Calculated properties

Crystal & Space group & Method & Formation enthalpy [eV/atom] & measured \\
\hline
γ-Ag2WO4 & Fd-3m & DFT (r2SCAN) & -1.37 & Ag2WO4 (phase not stated): formation enthalpy = -965.71 kJ/mol \\
Li2Pt3B & P4332 & HSE06+D3 & -0.64 & - \\